First-principles data

| Formula | System | Functional | Remark | Result |
|---|---|---|---|---|
| GaAs(100)-(2×2), ending in As dimers with one H each | etch step *AsH + HF(g) → F (on 2 Ga) + *AsH-H (HF splitting its H-F bond), 1.28 nm² cell | transition-state theory on HSE06-D3(BJ)//r2SCAN+rVV10 | not checked against measurements | log10 of the reaction rate per free site (s⁻¹) from the gas at 1 Torr and 25 °C -9.0; log10 of the reaction rate per free site (s⁻¹) from the gas at 1 Torr and 250 °C -4.0; log10 of the reaction rate per free site (s⁻¹) from the gas at 1 Torr and 600 °C -1.2; log10 of the first-order rate constant in s⁻¹ for reaction of the adsorbed reactant at 25 °C -4.4; log10 of the first-order rate constant in s⁻¹ for reaction of the adsorbed reactant at 250 °C 2.4; log10 of the first-order rate constant in s⁻¹ for reaction of the adsorbed reactant at 600 °C 6.0 |
| (101) surface of α-cristobalite SiO2 with 4.9 F/nm² | ligand transfer F* + Ga(CH3)3 → CH3* + GaF(CH3)2, which hands CH3 to a top Si atom (originally bonded to 3 O and 1 F), 1.63 nm² supercell | transition-state theory on r2SCAN+rVV10 | this method missed its lab check on barriers | log10 of the reaction rate per free site (s⁻¹) from the gas at 1 Torr and 150 °C -8.5; log10 of the reaction rate per free site (s⁻¹) from the gas at 1 Torr and 250 °C -7.0; log10 of the reaction rate per free site (s⁻¹) from the gas at 1 Torr and 350 °C -5.9; log10 of the first-order rate constant in s⁻¹ for reaction of the adsorbed reactant at 150 °C -1.0; log10 of the first-order rate constant in s⁻¹ for reaction of the adsorbed reactant at 250 °C 1.3; log10 of the first-order rate constant in s⁻¹ for reaction of the adsorbed reactant at 350 °C 2.9 |
| otherwise H-terminated Si(110) | reaction SiH2Cl2(g) → SiHCl2* + H* (dissociative adsorption) at two bonded surface atoms (bare Si and bare Si), 1.25 nm² supercell | transition-state theory on rev-vdW-DF2//r2SCAN+rVV10 | r2SCAN+rVV10 missed its lab check on barriers | log10 of the reaction rate per free site in s⁻¹ from the gas at 1 Torr and 400 °C 0.7; log10 of the reaction rate per free site in s⁻¹ from the gas at 1 Torr and 600 °C 0.8; log10 of the reaction rate per free site in s⁻¹ from the gas at 1 Torr and 800 °C 0.9; log10 of the reaction rate per free site in s⁻¹ from the gas at 1 Torr and 1000 °C 1.0; log₁₀ of the first-order rate constant for reaction from the adsorbed state, in s⁻¹, at 400 °C 9.1; log₁₀ of the first-order rate constant for reaction from the adsorbed state, in s⁻¹, at 600 °C 9.7 |
| hydrogen-passivated (2×1) reconstruction of the silicon (001) surface, outside the reaction site | reaction Si2H6(g) → SiH3* + SiH3* (dissociative adsorption; SiH3 goes to the P atom and SiH3 to the Si atom) at the two atoms of one dimer (bare Si and bare P), 2.36 nm² supercell | transition-state theory on HSE06-D3(BJ)//r2SCAN+rVV10 with a ωB97M-V cluster correction | r2SCAN+rVV10 missed its lab check on barriers | log10 of the reaction rate per free site in s⁻¹ from the gas at 1 Torr and 400 °C 1.2; log10 of the reaction rate per free site in s⁻¹ from the gas at 1 Torr and 600 °C 1.5; log10 of the reaction rate per free site in s⁻¹ from the gas at 1 Torr and 800 °C 1.8; log10 of the reaction rate per free site in s⁻¹ from the gas at 1 Torr and 1000 °C 2.0; log₁₀ of the first-order rate constant for reaction from the adsorbed state, in s⁻¹, at 400 °C 7.7; log₁₀ of the first-order rate constant for reaction from the adsorbed state, in s⁻¹, at 600 °C 8.8 |
| unterminated a-InGaZnO4 slab | etch step CH2F2(g) → CH2F (on 1 O) + F (on 2 Zn) (CH2F2 breaking its C-F bond), cell area 1.16 nm² | transition-state theory on HSE06-D3(BJ)//r2SCAN+rVV10 | not checked against measurements; one patch of a glass that a learned potential made | log10 of the reaction rate per free site in s⁻¹ from the gas phase at 1 Torr and 250 °C -7.5; log10 of the reaction rate per free site in s⁻¹ from the gas phase at 1 Torr and 600 °C -3.6; base-10 logarithm of the first-order rate constant in s⁻¹ for reaction of the adsorbed reactant at 25 °C -14.7; base-10 logarithm of the first-order rate constant in s⁻¹ for reaction of the adsorbed reactant at 250 °C -2.9; base-10 logarithm of the first-order rate constant in s⁻¹ for reaction of the adsorbed reactant at 600 °C 3.3 |
| bilayer-stepped 4H-SiC(0001):H surface | reaction CH3(g) + H* → CH4(g) (abstraction by a radical) at a surface C atom at a step's edge, 2.62 nm² supercell | transition-state theory on r2SCAN+rVV10 | this method missed its lab check on barriers | log10 of the reaction rate per free site in s⁻¹ from the gas at 1 Torr and 1100 °C 2.6; log10 of the reaction rate per free site in s⁻¹ from the gas at 1 Torr and 1350 °C 2.9; log10 of the reaction rate per free site in s⁻¹ from the gas at 1 Torr and 1600 °C 3.1 |
| H-covered Si(001)-2×1 | reaction SiHCl(g) + H* → SiH2Cl* (insertion in a surface bond) at a surface Ge atom next to Si, 2.36 nm² cell | transition-state theory on RPBE//r2SCAN+rVV10 | not checked against measurements; a lower path may exist | log10 of the reaction rate per free site in s⁻¹ from the gas at 1 Torr and 400 °C 1.3; log10 of the reaction rate per free site in s⁻¹ from the gas at 1 Torr and 600 °C 1.5; log10 of the reaction rate per free site in s⁻¹ from the gas at 1 Torr and 800 °C 1.6; log10 of the reaction rate per free site in s⁻¹ from the gas at 1 Torr and 1000 °C 1.7 |
| TiN(111), with a full layer of NH in the places of the next N | reaction N-H* + MoO2Cl2 → N-MoO2Cl* + HCl (first ligand exchange), 0.93 nm² supercell | transition-state theory on RPBE//r2SCAN+rVV10 | r2SCAN+rVV10 missed its lab check on barriers; a lower path may exist; other bonds change too; the path was followed in a higher electronic state | log10 of the reaction rate per free site in s⁻¹ from the gas at 1 Torr and 200 °C -13.6; log10 of the reaction rate per free site in s⁻¹ from the gas at 1 Torr and 300 °C -11.2; log10 of the reaction rate per free site in s⁻¹ from the gas at 1 Torr and 400 °C -9.4; log₁₀ of the first-order rate constant for reaction from the adsorbed state, in s⁻¹, at 100 °C -8.8; log₁₀ of the first-order rate constant for reaction from the adsorbed state, in s⁻¹, at 200 °C -4.6; log₁₀ of the first-order rate constant for reaction from the adsorbed state, in s⁻¹, at 300 °C -1.8 |
| hydrogen-covered AlN(0001) | reaction Ga(CH3)3(g) + H* → Ga(CH3)2* + CH4(g) (exchange with a surface group; the molecule's C atom bonds to the surface group's H atom, and the rest of the molecule stays on the surface) at a surface Al atom, H adatoms at 0.75 per surface atom, 1.00 nm² cell | transition-state theory on r2SCAN+rVV10 | not checked against measurements; other bonds change too | log10 of the reaction rate per free site in s⁻¹ from the gas at 1 Torr and 1100 °C -3.2; log10 of the reaction rate per free site in s⁻¹ from the gas at 1 Torr and 1350 °C -2.6; log10 of the reaction rate per free site in s⁻¹ from the gas at 1 Torr and 1600 °C -2.1 |
| amorphous Si3N4 with 4.3 NH2 and 4.3 NH per nm² | etch step (*N)2(*NH)Si(NH2) + HF(g) → (*N)2SiF(NH2)···*NH2 (HF adding across the Si-N back bond (to *NH)), at the Si that starts bonded to N at 1.71, N at 1.71, N at 1.81 and N at 1.85 Å, 1.16 nm² cell | transition-state theory on r2SCAN+rVV10 | this method missed its lab check on barriers; a lower path may exist; its edge-sharing tetrahedra may be unusually reactive; one patch of a glass that a learned potential made; one site of one small amorphous model; the surface is metastable, as it has a lower form | log10 of the reaction rate per free site in s⁻¹ from the gas phase at 1 Torr and 250 °C -5.7; log10 of the reaction rate per free site in s⁻¹ from the gas phase at 1 Torr and 600 °C -2.6; base-10 logarithm of the first-order rate constant in s⁻¹ for reaction of the adsorbed reactant at 25 °C -17.3; base-10 logarithm of the first-order rate constant in s⁻¹ for reaction of the adsorbed reactant at 250 °C -4.7; base-10 logarithm of the first-order rate constant in s⁻¹ for reaction of the adsorbed reactant at 600 °C 2.0 |
| fluorinated monoclinic ZrO2(-111), with 18.0 F per nm² | ligand transfer F* + SiCl2(CH3)2 → Cl* + SiFCl(CH3)2, which hands Cl to a top Zr atom (originally bonded to 5 F and 3 O), 1.33 nm² cell | transition-state theory on RPBE//r2SCAN+rVV10 | r2SCAN+rVV10 missed its lab check on barriers; the products lie above the transition state; the starting site has a lower form; the surface is metastable, as it has a lower form | log10 of the reaction rate per free site (s⁻¹) from the gas at 1 Torr and 150 °C -21.2; log10 of the reaction rate per free site (s⁻¹) from the gas at 1 Torr and 250 °C -17.1; log10 of the reaction rate per free site (s⁻¹) from the gas at 1 Torr and 350 °C -14.3 |
| H-covered InN(0001)-(2×2) surface with N adatoms | reaction H(g) + H* → H2(g) (abstraction by a radical) at a surface N adatom, 1.30 nm² supercell | transition-state theory on r2SCAN+rVV10 | this method missed its lab check on barriers | log10 of the reaction rate per free site in s⁻¹ from the gas at 1 Torr and 400 °C 4.6; log10 of the reaction rate per free site in s⁻¹ from the gas at 1 Torr and 550 °C 4.8; log10 of the reaction rate per free site in s⁻¹ from the gas at 1 Torr and 700 °C 5.0 |
| H-covered GaN(000-1) | reaction Al(CH3)3(g) + H* → Al(CH3)2* + CH4(g) (exchange with a surface group; the molecule's C atom bonds to the surface group's H atom, and the rest of the molecule stays on the surface) at a surface N atom, H on three top atoms in four, 1.05 nm² cell | transition-state theory on RPBE//r2SCAN+rVV10 | not checked against measurements | log10 of the reaction rate per free site in s⁻¹ from the gas at 1 Torr and 700 °C -2.5; log10 of the reaction rate per free site in s⁻¹ from the gas at 1 Torr and 900 °C -2.1; log10 of the reaction rate per free site in s⁻¹ from the gas at 1 Torr and 1100 °C -1.8; log₁₀ of the first-order rate constant for reaction from the adsorbed state, in s⁻¹, at 700 °C 7.1; log₁₀ of the first-order rate constant for reaction from the adsorbed state, in s⁻¹, at 900 °C 8.2; log₁₀ of the first-order rate constant for reaction from the adsorbed state, in s⁻¹, at 1100 °C 9.0 |
| bare (001) face of tetragonal-phase SrTiO3, terminated by a TiO2 plane | etch step CF4(g) → CF2 (on 1 O) + 2 F (each on 1 Ti) (CF4 breaking its C-F bond), 1.21 nm² supercell | transition-state theory on HSE06-D3(BJ)//r2SCAN+rVV10 | not checked against measurements | log10 of the reaction rate per free site (s⁻¹) from the gas at 1 Torr and 25 °C -34.0; log10 of the reaction rate per free site (s⁻¹) from the gas at 1 Torr and 250 °C -18.6; log10 of the reaction rate per free site (s⁻¹) from the gas at 1 Torr and 600 °C -10.3; log10 of the first-order rate constant in s⁻¹ for reaction of the adsorbed reactant at 25 °C -27.3; log10 of the first-order rate constant in s⁻¹ for reaction of the adsorbed reactant at 250 °C -10.6; log10 of the first-order rate constant in s⁻¹ for reaction of the adsorbed reactant at 600 °C -1.6 |